Computed values

DD-RSH-CAM gives Pd on Al's site in ScAl7N8 in Cm (an ordered alloy, on the 2a site with 4 N neighbours at a mean 1.91 Å) a dNN(Pd–N) at q = -1 of 2.13 angstrom, a distance of the Pd atom from the lattice site, charge -1 of 0.11 angstrom, a dNN(Pd–N) at q = -2 of 2.19 angstrom, a distance of the Pd atom from the lattice site, charge -2 of 0.19 angstrom, a dNN(Pd–N) at q = -3 of 2.21 angstrom and a distance of the Pd atom from the lattice site, charge -3 of 0.44 angstrom.